DFT results

crystal & space group & case & method & remark & result \\
\hline
Cu$_{2}$Pt & P$\bar{3}$m1 & (10$\bar{1}$0) surface, 6.9 Å thick & HSE12s & - & E$_{vac}$ − E$_{F}$ 4.9 eV \\
V$_{3}$S$_{4}$ & C2/m & (1 1 0) surface, 6.1 Å thick & PBEsol+DMFT & not the ground state & long-time d-shell moment in the paramagnet (maximum over sites) 1.655 Bohr magnetons; largest instantaneous d-shell magnetic moment 2.298 Bohr magnetons \\
Ni$_{3}$Pt$_{4}$Co$_{3}$Fe$_{6}$ & Cmmm & - & PBEsol & - & electronic density of states near the Fermi level (within about 0.4 eV) 0.934 states/eV per atom; spin polarisation of the electronic states near the Fermi level -33.63 %; largest local magnetic moment (spin contribution) 2.811 Bohr magnetons \\
Ga$_{2}$In$_{2}$S$_{3}$Te & Pm & $\mathrm{Pb_{In}}$ defect (6-fold site), substitution level 1/8 & TASK & - & net spin magnetic moment per cell 1 Bohr magnetons; largest local magnetic moment (spin contribution) 0.260 Bohr magnetons \\
BiSr$_{4}$Te$_{2}$Br & I4/mmm & (1 0 0) surface, 16.4 Å thick & HSE06 & - & calculated E$_{g}$ (direct) 1.659 eV \\
IrSbAs & P21/c & (100) surface, 11.6 Å film & HSEsol & - & calculated E$_{g}$ (direct) 0.497 eV \\
Al$_{6}$Sc$_{2}$Y & P6/mmm & (10$\bar{1}$0) surface, 6.7 Å thick & PET-OMat-S (machine-learned potential) & - & surface energy γ 1.2 J/m^2 \\
CrAs$_{2}$ & Pnn2 & $\mathrm{Se_{As}}$ defect, substitution level 1/24 & vdW-DF2 & doubtful & net spin magnetic moment per cell 0.007 Bohr magnetons; largest local magnetic moment (spin contribution) 2.402 Bohr magnetons \\